RPBE at r2SCAN's lattice run on wurtzite gallium nitride (space group P63mc), (Mg_{Ga} + Ge_{Ga}) complex, charge 0, C1 symmetry, local vibrational mode: the 2nd highest of 4, in a phonon gap (remark: its lab check passed, but had no case like this) finished: harmonic frequency = 371 cm⁻¹
r2SCAN+rVV10 run on hydroxylated alpha-Al2O3 (0001) carrying 15.3 × 10¹⁴ bridging OH/cm², loss peak (mostly the O-H stretch of hydrogen-bonded OH bonded to two Al) in the infrared difference spectrum (after less before, reacting groups only, field normal to the surface, 20 cm-1 line width) of the step O-H* + O-SiMe2(NMe2)* → (O)2SiMe2* + HNMe2 (earlier: SiMe2(NMe2)2 binds at O-H and loses NMe2 as HNMe2), simulation cell of 1.4 nm² (remark: such values missed their lab check in r2SCAN+rVV10; the product may have lower forms) finished: harmonic vibrational frequency = 3156 cm⁻¹
r2SCAN+rVV10 run on H2S-covered zinc-blende ZnS(110) (one molecule per topmost Zn, degree of dissociation into SH and H equal to 1/3), band of the bend of SH bonded to Si and Zn (mixed with the rock of CH3 bonded to Si; the higher in wavenumber of 2 such; one mode per cell) at the reacting site after the step S-H* + SiMe3(NMe2) → S-SiMe3* + HNMe2, simulation cell of 1.2 nm² (remark: the product may have lower forms) finished: harmonic vibrational frequency = 661 cm⁻¹, harmonic vibrational frequency upon H-to-D isotopic substitution = 488 cm⁻¹
DFT-r2SCAN run on m-hafnium oxide, (Y_{Hf} + C_{O}) complex, charge +2, at a 3-fold site of O, C1 symmetry, local vibrational mode: the highest of 2, mainly a stretch of O-C (remark: its lab check passed, but had no case like this) finished: harmonic frequency = 1076 cm⁻¹, harmonic LVM frequency (defect carbon as ¹³C instead of ¹²C) = 1051 cm⁻¹, harmonic LVM frequency with one ¹⁶O located 1.37 Å from the defect C replaced by ¹⁸O = 1056 cm⁻¹
DFT-PBEsol run on (101) surface of α-cristobalite SiO2 with 4.9 Q³ silanols/nm², band of the antisymmetric Ti-Cl stretch of Cl bonded to Ti (mixed with the bend of OH bonded to Hf and Ti; skeletal bend at Ti bonded to three Cl and two O; the lower in wavenumber of 2 such; one mode per cell) at the reacting site after the step Hf-O-H* + TiCl4 → Hf-O-TiCl3* + HCl (earlier: HfCl4 binds at O-H and loses Cl as HCl, then H2O replaces the grafted group's Cl with OH, releasing HCl (three times)), simulation cell of 1.6 nm² (remark: such values missed their lab check in r2SCAN+rVV10; the product may have lower forms) finished: harmonic vibrational frequency = 445 cm⁻¹
rev-vdW-DF2 run on AlN(0001), with OH on three in four of the top Al atoms and H2O on the rest, band of the O-H stretch of weakly hydrogen-bonded OH bonded to Al (the lower in wavenumber of 2 such; 6 modes per cell), 1.0 nm² cell (remark: the slab has an unscreened polarization field) finished: intensity-weighted average harmonic wavenumber = 3576 cm⁻¹
DFT-PBEsol run on hydroxylated anatase TiO2(001) with 4.7 terminal OH groups per nm², band of the O-H stretch of hydrogen-bonded OH bonded to Ti (the higher in wavenumber of 2 such; one mode per cell), simulation cell of 1.3 nm² (remark: such values missed their lab check in r2SCAN+rVV10; the real surface's full reconstruction is left out) finished: harmonic vibrational frequency = 2707 cm⁻¹
DFT-PBEsol run on a-InGaZnO4 (6.9 OH/nm²), band of the bend of OH bonded to Ga and In (mixed with the bend of OH bonded to two Zn; the lower in wavenumber of 2 such; one mode per cell) at the reacting site before the step O-SiH3* + H2O → O-SiH2(OH)* + H2 (earlier: SiH3(NiPr2) binds at O-H and loses NiPr2 as HNiPr2), simulation cell of 1.2 nm² (remark: such values missed their lab check in r2SCAN+rVV10; one small patch, and a learned potential made the glass) finished: harmonic vibrational frequency = 813 cm⁻¹
r2SCAN+rVV10 run on bare ruthenium (0001) substrate, band of the symmetric Ru-Si stretch of SiH bonded to three Ru (one mode per cell) at the reacting site after the step SiH3(NiPr2) → SiH3* + NiPr2*, simulation cell of 1.0 nm² (remark: such values missed their lab check in r2SCAN+rVV10; the product may have lower forms) finished: harmonic vibrational frequency = 411 cm⁻¹
DFT-PBEsol run on bare iridium (111) substrate, band of the antisymmetric C-H stretch of CH3 bonded to C (4 modes per cell) at the reacting site after the step ZnEt2 → ZnEt* + Et*, simulation cell of 1.0 nm² (remark: such values missed their lab check in r2SCAN+rVV10; the product may have lower forms) finished: intensity-weighted average harmonic wavenumber = 2970 cm⁻¹
r2SCAN+rVV10 run on β-Si3N4(0001) with NH2 and NH coverages of 6.0 and 6.0 nm⁻², band of the scissor of CH2 bonded to C and N (mixed with the antisymmetric deformation of CH3 bonded to N; antisymmetric deformation of CH3 bonded to C; one mode per cell) at the reacting site after the step N-Hf(NH2)(NEtMe)2* + NH3 → N-Hf(NH2)2(NEtMe)* + HNEtMe (earlier: Hf(NEtMe)4 binds at N-H and loses NEtMe as HNEtMe, then NH3 replaces the grafted group's NEtMe with NH2, releasing HNEtMe), simulation cell of 1.5 nm² (remark: such values missed their lab check in r2SCAN+rVV10; the product may have lower forms) finished: harmonic vibrational frequency = 1481 cm⁻¹, harmonic vibrational frequency upon H-to-D isotopic substitution = 1069 cm⁻¹
DFT-r2SCAN run on quartz-type germanium dioxide, (Si_{Ge} + Si_{Ge}) complex, charge 0, C1 symmetry, local vibrational mode: the 12th highest of 16, in a phonon gap (remark: its lab check passed, but had no case like this) finished: harmonic frequency = 417 cm⁻¹, ω_harm (both defect Si atoms as ³⁰Si instead of ²⁸Si) = 414 cm⁻¹
rev-vdW-DF2 run on clean (0001) facet of hexagonal La2O3, band of the rock of CH3 bonded to Si (mixed with the antisymmetric Si-C stretch of CH3 bonded to Si; the lower in wavenumber of 2 such; 2 modes per cell) at the reacting site after the step SiMe3(NMe2) → SiMe3* + NMe2*, simulation cell of 1.2 nm² (remark: such values missed their lab check in r2SCAN+rVV10; the product may have lower forms) finished: intensity-weighted average harmonic wavenumber = 736 cm⁻¹
r2SCAN+rVV10 run on Ge(100)-2×1 saturated with one OH and one H per dimer (OH groups aligned on one side of the row), band of the torsion of CH3 bonded to C (mixed with the skeletal bend at N bonded to two C and Hf; skeletal bend at Hf bonded to three N and O; one mode per cell) at the reacting site after the step O-H* + Hf(NEtMe)4 → O-Hf(NEtMe)3* + HNEtMe, simulation cell of 1.3 nm² (remark: the product may have lower forms) finished: harmonic vibrational frequency = 334 cm⁻¹, harmonic vibrational frequency upon H-to-D isotopic substitution = 277 cm⁻¹
HSE06 at r2SCAN's lattice run on zincblende gallium arsenide, (S_{As} + C_{As}) complex, charge 0, Cs symmetry, local vibrational mode: the 3rd highest of 3, mainly a stretch of Ga-C finished: ω_harm (64-site cell, 1 k-point) = 551 cm⁻¹
HSE06 at r2SCAN's lattice run on zinc-blende InP (space group F-43m), Mg on In's site next to O on P's site, charge 0, C3v symmetry, local vibrational mode: the 2nd highest of 4, 2-fold degenerate, in a phonon gap (remark: its lab check passed, but had no case like this) finished: ω_harm (64-site cell, 1 k-point) = 270 cm⁻¹
rev-vdW-DF2 run on bare molybdenum (110) substrate, band of the symmetric Mo-N stretch of NH2 bonded to two Mo (2 modes per cell) at the reacting site after the step N2H4 → NH2* + NH2* (N2H4 dissociates at its N-N bond), simulation cell of 1.1 nm² (remark: such values missed their lab check in r2SCAN+rVV10; the product may have lower forms) finished: intensity-weighted average harmonic wavenumber = 501 cm⁻¹
DFT-PBEsol run on clean (100) face of silicon with p(2×2)-ordered buckled dimers, band of the Si-Cl stretch of Cl bonded to Si (one mode per cell) at the reacting site after the step HfCl4 → HfCl3* + Cl*, simulation cell of 1.2 nm² (remark: the product may have lower forms) finished: harmonic vibrational frequency = 520 cm⁻¹
DFT-r2SCAN run on monoclinic gallium oxide, (Si_{Ga} + Mg_{Ga}) complex, charge 0, at a 6-fold site of Ga and a 4-fold site of Ga, C1 symmetry, local vibrational mode: the 4th highest of 4, mostly of atoms other than the defect's Si (remark: its lab check passed, but had no case like this; may lie within the host's longitudinal optical band) finished: harmonic frequency = 828 cm⁻¹, harmonic frequency with the defect's ²⁸Si replaced by ³⁰Si = 825 cm⁻¹
DFT-PBEsol run on bare Al(111), band of the symmetric Al-Si stretch of Si bonded to three Al and two C (mixed with the motion of the slab's own bonds; one mode per cell) at the reacting site after the step SiMe3* → SiMe2* + Me* (earlier: SiMe3(NMe2) dissociates at its bond to NMe2), 1.1 nm² cell (remark: such values missed their lab check in r2SCAN+rVV10; the product may have lower forms) finished: harmonic vibrational frequency = 291 cm⁻¹
PBEsol at r2SCAN's lattice run on monoclinic zirconia, (N_{O} + Mg_{Zr}) complex, charge +3, at a 3-fold site of O, C1 symmetry, local vibrational mode: the 2nd highest of 3, mainly a stretch of O-N (remark: its lab check passed, but had no case like this) finished: harmonic frequency = 1206 cm⁻¹
RPBE at r2SCAN's lattice run on CuAu-I ordered InGaAs2 (space group P-4m2), (V_{As} + Be_{Ga}) complex, In and Ga in alternate (001) planes (the real alloy is mostly random), charge +2, Cs symmetry, local vibrational mode: the highest of 3, mainly a stretch of As-Be finished: ω_harm (64-site cell, 1 k-point) = 567 cm⁻¹